Simulation summary

According to vdW-DF3-opt2, the (110) surface of KAlTi2O6 (space group C2/c) (13.5 Å film) (remark: doubtful: it includes the strain energy of another functional's geometry) has a surface energy of 0.77 J m-2.

At the r²SCAN+D3(BJ)-ATM level, a MgSc$_{4}$PtCu$_{2}$(10$\bar{1}$0) slab (space group R$\bar{3}$m, #166) (film thickness 6.7 Å) (remark: doubtful: it includes the strain energy of another functional's geometry) shows a surface energy of 1.60 J m-2.

According to HISS+SOC, a Pb$_{4}$Cd$_{2}$S$_{3}$Se$_{3}$(010) slab (space group C2/m, #12) (film thickness 12.4 Å) (remark: doubtful: it includes the strain energy of another functional's geometry) has a surface energy of 0.23 J m-2.

At the SevenNet-l3i5 (machine-learned potential) level, an Al$_{4}$GaP$_{3}$As$_{2}$(010) slab (space group Cm, #8) (film thickness 7.8 Å) shows a surface energy of 0.77 J m-2.

According to GGA-PBEsol, the (110) surface of SnSeTe (space group C2/m) (15.1 Å film) has a surface energy of 0.32 J m-2.

According to LDA, the (010) surface of ZrPt4Pd (space group Cmcm) (17.8 Å film) (remark: doubtful: it includes the strain energy of another functional's geometry) has a surface energy of 2.81 J m-2.

At the revTPSS level, the (10-10) surface of K2HfH6 (space group P-62m) (5.4 Å film) (remark: doubtful: it includes the strain energy of another functional's geometry) shows a surface energy of 0.42 J m-2.

At the BEEF-vdW level, the (11-20) surface of KErTe2 (space group R-3m) (4.4 Å film) (remark: doubtful: it includes the strain energy of another functional's geometry) shows a surface energy of 0.35 J m-2.

At the r²SCAN level, a CrAs$_{2}$(010) slab (space group Cmc2$_{1}$, #36) (film thickness 11.3 Å) shows a surface energy of 0.90 J m-2.

According to MACE-MPA-0 (machine-learned potential), a Ti$_{2}$Pd$_{2}$AlSb(110) slab (space group I$\bar{4}$2d, #122) (film thickness 4.3 Å) has a surface energy of 1.21 J m-2.

According to HSE, a Pb$_{4}$Cd$_{2}$Se$_{5}$Te(10$\bar{1}$0) slab (space group P$\bar{3}$m1, #164) (film thickness 7.4 Å) has a surface energy of 0.34 J m-2.

At the r²SCAN level, a VFePtPd(100) slab (space group I$\bar{4}$m2, #119) (film thickness 3.8 Å) shows a surface energy of 2.37 J m-2.

According to r²SCAN, an In$_{3}$Se$_{2}$S$_{2}$(110) slab (space group C2/m, #12) (film thickness 14.8 Å) has a surface energy of 0.36 J m-2.

According to r²SCAN+rVV10, a BeCdSSe(11$\bar{2}$0) slab (space group P3m1, #156) (film thickness 17.1 Å) (remark: doubtful: it includes the strain energy of another functional's geometry) has a surface energy of 0.07 J m-2.

According to vdW-DF2, the (11-20) surface of PdNi3 (space group R-3m) (7.7 Å film) (remark: doubtful: it includes the strain energy of another functional's geometry) has a surface energy of 1.23 J m-2.

According to HISS, a HfTiNi$_{2}$(010) slab (space group P2$_{1}$/m, #11) (film thickness 4.0 Å) (remark: doubtful: it includes the strain energy of another functional's geometry) has a surface energy of 2.23 J m-2.

According to PET-MAD-S 1.6 (machine-learned potential), a CsTaSBr$_{4}$(100) slab (space group C2, #5) (film thickness 11.3 Å) has a surface energy of 0.04 J m-2.

At the GGA-PBEsol level, a HfZrMoIr(110) slab (space group F$\bar{4}$3m, #216) (film thickness 4.6 Å) shows a surface energy of 2.30 J m-2.

At the r²SCAN+SOC level, a CaAuZn$_{2}$(001) slab (space group Cmcm, #63) (film thickness 10.2 Å) shows a surface energy of 0.99 J m-2.

According to HSE12, a Ba$_{2}$Sr$_{3}$Pd(100) slab (space group Immm, #71) (film thickness 8.8 Å) (remark: doubtful: it includes the strain energy of another functional's geometry) has a surface energy of 0.42 J m-2.

According to HSEsol, a NiCu$_{8}$Ga$_{6}$(0001) slab (space group R$\bar{3}$, #148) (film thickness 9.9 Å) (remark: doubtful: it includes the strain energy of another functional's geometry) has a surface energy of 1.25 J m-2.

At the r²SCAN level, a SrAlSiH(11$\bar{2}$0) slab (space group P3m1, #156) (film thickness 12.6 Å) shows a surface energy of 1.00 J m-2.

According to PET-OMAD-S (machine-learned potential), a TaV$_{2}$Si$_{6}$(001) slab (space group C222, #21) (film thickness 12.8 Å) has a surface energy of 2.16 J m-2.

According to r²SCAN, a Cs$_{2}$PoAt$_{6}$(111) slab (space group Fm$\bar{3}$m, #225) (film thickness 13.8 Å) has a surface energy of 0.07 J m-2.

According to r²SCAN+SOC, a Ca$_{3}$Ga$_{2}$Ge$_{2}$(010) slab (space group Immm, #71) (film thickness 11.1 Å) (remark: doubtful: it includes the strain energy of another functional's geometry) has a surface energy of 1.07 J m-2.

According to GGA-PBEsol, a CaMnF$_{6}$(100) slab (space group C2/m, #12) (film thickness 3.9 Å) has a surface energy of 0.35 J m-2.

According to PET-OMat-S (machine-learned potential), a NdAlH$_{6}$(11$\bar{2}$0) slab (space group R$\bar{3}$m, #166) (film thickness 15.7 Å) has a surface energy of 0.40 J m-2.

At the r²SCAN+SOC level, the (100) surface of Sr3Mg2Zn7 (space group C2/m) (9.3 Å film) (remark: doubtful: it includes the strain energy of another functional's geometry) shows a surface energy of 0.70 J m-2.

According to GGA-PBEsol, a Nb$_{4}$SnSe$_{8}$(001) slab (space group F$\bar{4}$3m, #216) (film thickness 15.8 Å) has a surface energy of 0.32 J m-2.

At the GGA-PBEsol level, a Co$_{3}$Al$_{4}$(0001) slab (space group R$\bar{3}$m, #166) (film thickness 12.8 Å) shows a surface energy of 1.86 J m-2.

According to r²SCAN+SOC, a ZrGa$_{2}$Al$_{3}$(001) slab (space group C2/c, #15) (film thickness 7.8 Å) has a surface energy of 0.79 J m-2.

According to r²SCAN, a La$_{2}$AlSi(010) slab (space group Amm2, #38) (film thickness 11.2 Å) has a surface energy of 1.17 J m-2.